Computed values

vdW-DF-cx gives trigonal W2S3Se (space group No. 156) a calculated E_gap of 0.87 eV. DFT (LDA) gives monoclinic PbPtO4 (space group No. 10) (remark: doubtful: it includes the strain energy of another functional's geometry) a ΔE_f of -0.98 eV atom⁻¹.